Calculated properties

Within r²SCAN+SOC, the (10-10) surface of Sc6RuGa2 (P-62m) (19.8 Å film) is found to have a density of states within about 0.2 eV of the Fermi energy of 1.100 states/eV per atom.

The (100) surface of BaPtGa (P4/nmm) (11.6 Å film) was studied in TM, where its density of states within about 0.2 eV of the Fermi energy equals 0.739 states/eV per atom.

Au2AgZn4(0001) surface (R-3m, no. 166) (20.7 Å thick film) was studied in HSE12s, where its density of states within about 0.2 eV of the Fermi energy equals 0.247 states/eV per atom.

Within optB88-vdW, Ag2Cu3In(010) surface (Cm, no. 8) (6.1 Å thick film) is found to have a density of states within about 0.2 eV of the Fermi energy of 0.325 states/eV per atom.

TiV2WN2(010) surface (Imm2, no. 44) (6.3 Å thick film) was studied in r²SCAN+SOC, where its density of states within about 0.2 eV of the Fermi energy equals 0.776 states/eV per atom.

TiNi3Al4(100) surface (I4/mmm, no. 139) (5.8 Å thick film) was studied in DFT (PBEsol), where its density of states within about 0.2 eV of the Fermi energy equals 0.952 states/eV per atom and its highest spin moment of any atom equals 0.000 μB.

Within hybrid DFT (HSE06), HfNbTi2C4 (Cm, no. 8) is found to have a density of states within about 0.2 eV of the Fermi energy of 0.173 states/eV per atom.

Within hybrid DFT (HSE06), SrAu2Sn2(100) surface (P21/m, no. 11) (9.5 Å thick film) (remark: doubtful) is found to have a density of states within about 0.2 eV of the Fermi energy of 0.460 states/eV per atom.

Within vdW-DF2, CaY2Te3(11-20) surface (P-3m1, no. 164) (10.9 Å thick film) is found to have a density of states within about 0.2 eV of the Fermi energy of 0.754 states/eV per atom.

Within DFT (PBEsol), SrMgLaIn (F-43m) is found to have a density of states within about 0.2 eV of the Fermi energy of 0.699 states/eV per atom, a mean Fermi velocity ⟨v_F⟩ of 3.026 10⁵ m/s, a Hill shear modulus of 21.28 GPa, an aggregate Young's modulus Y (VRH) of 53.28 GPa, a second-order elastic constant C11 of 49.93 GPa and a second-order elastic constant C12 of 28.68 GPa.

Within DFT (LDA), a sheet of Hf2TaSe6 (C2/m) (1 layer) is found to have a density of states within about 0.2 eV of the Fermi energy of 0.330 states/eV per atom.

Within DFT (PBEsol), Pd6AlSn2 (P-62m, no. 189) is found to have a density of states within about 0.2 eV of the Fermi energy of 0.326 states/eV per atom.

Within HSE12s, the (001) surface of Ti3W (Cmcm) (6.6 Å film) is found to have a density of states within about 0.2 eV of the Fermi energy of 1.174 states/eV per atom.

CoPt2Ni2(11-20) surface (R3m, no. 160) (9.2 Å thick film) was studied in BEEF-vdW, where its density of states within about 0.2 eV of the Fermi energy equals 1.406 states/eV per atom, its spin polarization P close to the Fermi level equals -59.77 % and its highest spin moment of any atom equals 1.988 μB.

Within r²SCAN+rVV10, Hf4IrAs(101) surface (P4/mcc, no. 124) (4.2 Å thick film) is found to have a density of states within about 0.2 eV of the Fermi energy of 0.867 states/eV per atom.

A slab cut parallel to the (010) plane of Sc3In2Se6 (≈12-Å-thick layer with the outermost In substituted by Ga, indices in the ordered crystal's lattice basis) was studied in hybrid DFT (HSE06), where its density of states within about 0.2 eV of the Fermi energy equals 0.185 states/eV per atom.

Within DFT (r2SCAN), Sc4SbTe3(100) surface (I4/mmm, no. 139) (8.7 Å thick film) is found to have a density of states within about 0.2 eV of the Fermi energy of 0.610 states/eV per atom.

YbCdSn(10-10) surface (P-62m, no. 189) (12.9 Å thick film) was studied in DFT (PBEsol) (remark: doubtful), where its density of states within about 0.2 eV of the Fermi energy equals 2.752 states/eV per atom.

LaIr2B2C(100) surface (I4/mmm, no. 139) (3.8 Å thick film) was studied in DFT (PBEsol) (remark: doubtful), where its density of states within about 0.2 eV of the Fermi energy equals 0.655 states/eV per atom.

Within DFT (r2SCAN), the (11-20) surface of MgYbGa4 (P-6m2) (6.5 Å film) is found to have a density of states within about 0.2 eV of the Fermi energy of 0.789 states/eV per atom.

Within hybrid DFT (HSE06), Zr2Se (P63/mmc, no. 194) is found to have a density of states within about 0.2 eV of the Fermi energy of 0.414 states/eV per atom.

A (110) film of WNi2 (about 11 Å thick ({111} on the underlying cubic axes), with Pd for the outermost Ni) was studied in DFT (PBEsol), where its density of states within about 0.2 eV of the Fermi energy equals 0.706 states/eV per atom.

Within DFT (PBEsol), TaNb6Mo2 (C2/m, no. 12) is found to have a density of states within about 0.2 eV of the Fermi energy of 1.061 states/eV per atom.

AuNiBi2 (P-3m1, no. 164) was studied in r²SCAN+rVV10, where its density of states within about 0.2 eV of the Fermi energy equals 0.442 states/eV per atom and its mean Fermi velocity ⟨v_F⟩ equals 6.520 10⁵ m/s.